Calculated properties

Compound	System	Method	Remark	Result
O interstitial in amorphous InGaZnO4 (cooling rate 3 K/ps)	at a site where it rests at charge 0 as a peroxide ion, with O bonded to Ga at 2.01 Å, In at 2.19 Å, In at 2.30 Å, and O bonded to Zn at 1.96 Å, In at 2.42 Å	HSE06 (relaxed in HSE06)	a learned potential made the glass; not checked against measurements, and a related check on crystals missed; one site in one model	(0/-1) acceptor level below the conduction band 0.72 eV; (-1/-2) double acceptor level below the conduction band 1.13 eV; (0/-2) transition level above the valence band 1.77 eV; (0/-1) acceptor level above the valence band 1.98 eV; (-1/-2) double acceptor level above the valence band 1.57 eV
Cl on O's site in amorphous In-Ga-Zn oxide (In:Ga:Zn = 2:1:2)	at an O site originally bonded to Ga at 1.82 Å, In at 2.17 Å, In at 2.27 Å, In at 2.31 Å	DD-PBE0	a learned potential made the glass; not checked against measurements; one site in one model; one of its charges may have a lower form	(+1/-1) transition level below the conduction band -0.80 eV
substitutional N on the O site in amorphous In-Zn-O (In:Zn = 5:1)	3-fold O site, pre-defect bonds to In of 2.05/2.09/2.09 Å	HSE06	a learned potential made the glass; not checked against measurements, and a related check on crystals missed; the RPA puts such levels lower in energy; one site in one model; may include the glass's own relaxation; includes a lasting rearrangement of the glass	(+1/-1) transition level below the conduction band 0.33 eV
a-In-Mg-O (In:Mg = 5:1) containing an H_i defect	average over sites	r²SCAN	a learned potential made the glass; not checked against measurements; the RPA puts such levels lower in energy; some of its traps are shallow in r2SCAN, and may ionise in a larger cell	(+1/-1) transition level below the conduction band -1.14 eV; E_c − E(+1/-1), both charge states taken after any downhill hop -1.16 eV